Calculated properties

Ti4N5 in I4/m by PBEsol -> average volume per atom 10.0 Å3/atom